First-principles data

## cubic NdMg (Pm-3m)
r²SCAN+rVV10 results
remark: 4f moments left out
net magnetization: 0.00 μB per atom

## tetragonal ditungsten boride (I4/mcm)
DFT-r2SCAN results
majority-minus-minority spin polarisation of the current: 0.00 %
smallest principal plasma frequency: 5.87 eV
maximum plasma frequency over all directions: 6.36 eV
ρλ product: 8.6 10⁻¹⁶ Ω m²
resistivity × electron MFP, best axis: 7.8 10⁻¹⁶ Ω m²
ρ0λ along the worst transport axis: 9.1 10⁻¹⁶ Ω m²

## tetragonal CaMg4Au2(111) slab (P42/mnm)
DFT-r2SCAN results
surface energy σ: 0.89 J/m^2

## cubic barium indium tantalate(100) slab (Fm-3m)
DFT-r2SCAN results
surface energy σ: 1.20 J/m^2

## ZrNb3Al2C2 (P3m1)
DFT-r2SCAN results
shear modulus G: 116 GPa
E: 283 GPa

## AlF3 (Cmcm)
DFT-r2SCAN results
BTE-calculated LTC along the a axis at room temperature using r2SCAN: 10.37 W/(m K)
phonon thermal conductivity along b at room temperature from r²SCAN Boltzmann transport calculations: 8.87 W/(m K)
r2SCAN BTE lattice thermal conductivity along c at room temperature: 13.92 W/(m K)
phonon mean free path at 50% cumulative lattice thermal conductivity at room temperature (BTE, r2SCAN): 9.8 nm
isotopically pure average lattice thermal conductivity at room temperature (r2SCAN, BTE): 11.05 W/(m K)
fractional four-phonon contribution to the inverse lifetime of heat-carrying phonons at room temperature from Boltzmann transport theory at the r2SCAN level: 6.6 %
observed: AlF3 (phase not stated): thermal conductivity = 0.31 W/(m K) (cross-plane, 0.194-0.544 um film on sapphire)

## BaHfN2 (P4/nmm)
DFT-r2SCAN results
mass density: 7.93 g/cm³
decomposition energy (negative if stable): -120 meV per atom

## In4Sb3Se (I-42m), (112) surface
r²SCAN+rVV10 results
surface energy σ: 0.44 J/m^2

## monoclinic NdCF (C2/m)
rev-vdW-DF2 results
mass density: 6.28 g/cm³
decomposition energy (negative if stable): 19 meV per atom
Fermi-level density of states: 0.27 per eV per atom

## cubic GdCu6O8Cl (Fm-3m)
DFT-r2SCAN results
ΔEf: -1.25 eV per atom

## rhombohedral HgSn(BO3)2 (R-3)
DFT-HSE06 results
ΔEf: -1.81 eV per atom

## antiperovskite Ti3TlC
DFT-r2SCAN results
volume: 15.3 A^3/atom

## Y3Co4 (C2/m)
DFT-r2SCAN results
ΔEf: 0.01 eV per atom

## LiPd6In8 (R-3)
DFT-r2SCAN results
mass density: 8.85 g/cm³
decomposition energy (negative if stable): 3 meV per atom
cohesive energy of the solid: 3.59 eV per atom
Fermi-level density of states: 0.29 per eV per atom

## orthorhombic SmPdGe (Pnma)
r²SCAN with the coupling to phonons results
γ (r2SCAN): 6.59 mJ/(mol K²)

## TiNb3O6 (R-3)
Boltzmann equation in r²SCAN results
off-diagonal share of the lattice thermal conductivity at room temperature from r2SCAN Boltzmann transport: 2.77 %
ratio of maximum to minimum directional lattice thermal conductivity at room temperature from the Boltzmann transport equation with the r2SCAN functional: 1.19
minimum principal component of κph(300 K) from the BTE at the r²SCAN level: 10.96 W/(m K)
mean relative phonon linewidth at room temperature (r2SCAN): 1.2 %
directionally averaged lattice thermal conductivity κL at room temperature from the r2SCAN phonon BTE: 11.64 W/(m K)